First-principles data

ZnF2(110), reaction ZnI* + F* → Zn vacancy + ZnFI(g) at a top Zn atom (originally bonded to 5 F), 1.65 nm² cell / HSE06-D3(BJ)//r2SCAN+rVV10 (remark: not checked against measurements) / desorption energy (E$_{des}$) of the etch product 3.17 eV
fluorinated monoclinic ZrO2(-111), with 18.0 F per nm², reaction ZrH3* + F* → Zr vacancy + ZrH3F(g) at a top Zr atom (originally bonded to already come out onto the surface, 6.4 Å from its site, and has 6 F), in a rebuilt form of the surface, 1.33 nm² cell / RPBE//r2SCAN+rVV10 (remark: not checked against measurements; includes a rearrangement of the surface; the surface has many rebuilt forms, and lower ones may exist; the surface is metastable, as it has a lower form) / desorption energy (E$_{des}$) of the etch product 1.35 eV
(100)-oriented β-ZrF$_{4}$ surface, reaction Zr(HCOO)3* + F* → Zr vacancy + ZrF(HCOO)3(g) at a top Zr atom (originally bonded to 6 F), cell area 1.54 nm² / r2SCAN+rVV10 (remark: not checked against measurements) / desorption energy (E$_{des}$) of the etch product 4.98 eV
fluorinated α-Al$_{2}$O$_{3}$(0001) with 10.2 F/nm², reaction Al(CH3)3* → Al vacancy + Al(CH3)3(g) at a top Al atom (originally bonded to 3 F and 3 O), 1.37 nm² cell of a rebuilt version of the surface / r2SCAN+rVV10 (remark: not checked against measurements; a state may be metastable; the starting site has a lower form; the surface has many rebuilt forms, and lower ones may exist) / desorption energy (E$_{des}$) of the etch product 3.28 eV